DFT results

CaIr in Pm-3m | r²SCAN | incompressibility: 94 GPa
As4Hg7I6Sn in P2_13 | r2SCAN+rVV10 | incompressibility: 37 GPa
AlNaNi2O6 in Cc | r2SCAN+U+rVV10 | incompressibility: 83 GPa
CaO4TlV in Pnma | r²SCAN | incompressibility: 68 GPa
G-type La2O7Si2 | r²SCAN | incompressibility: 88 GPa
CsHf2N3 in I4/mmm | r²SCAN | incompressibility: 156 GPa
AlCd in P-3m1 | r2SCAN+rVV10 | incompressibility: 67 GPa
AuTa3 in R-3m | r²SCAN | incompressibility: 206 GPa
Ta2Mo2C3 in C2/m | r²SCAN | incompressibility: 247 GPa
Bi7LaSe12 in P2_1/m | r2SCAN+rVV10 | incompressibility: 36 GPa
Ca6Ga2Ir in P-62m | r²SCAN | incompressibility: 38 GPa
O7Sn2Ta2 in C2/c | r2SCAN+rVV10 | incompressibility: 104 GPa